crystal  system  functional  smallest eigenvalue of the on-site force-constant matrix of Ni [eV/Å²]  Ni self-force constant in the principal direction of intermediate stiffness [eV/Å²]  maximum principal value of the onsite force-constant tensor Φii of the nickel atom [eV/Å²]
monoclinic HfO2  Ni substitutional on Hf, charge -2, 2 unpaired electrons  DFT (PBEsol)  7.3  7.9  12.8